DFT-PBEsol predicts that the (110) surface plane of Au (gold) (Im-3m) (6.9 Å thick layer) has a mean nearest-neighbor separation of 2.803 Å, a film thickness measured between the outermost atomic centers of 4.573 Å and a min. internuclear distance of 2.803 Å.

DFT-r2SCAN gives a sheet of TaMoSe3S a mean nearest-neighbor separation of 2.488 Å, an out-of-plane distance between the outermost atoms of 3.355 Å, a length of lattice vector a of 3.375 Å, a lattice parameter b of 5.848 Å, an average bond length from Se to its 3 closest atoms of 2.570 Å and an average bond length from S to its 3 closest atoms of 2.429 Å.

DFT-PBE predicts that Al4GeO8 (001) (C2/m) (22.8 Å thick layer) has a mean nearest-neighbor separation of 1.805 Å, a film thickness measured between the outermost atomic centers of 22.06 Å and a min. internuclear distance of 1.726 Å.

DFT-PBE predicts that BiSb3SeTe5 (010) (Cm) (8.5 Å thick layer) has a mean nearest-neighbor separation of 2.787 Å, a film thickness measured between the outermost atomic centers of 10.16 Å and a min. internuclear distance of 2.589 Å.